BEEF-vdW predicts that a (11-20)-oriented Ga4N3P surface in No. 160 (t_film = 5.0 Å) has an ionization potential (IP) of 5.42 eV.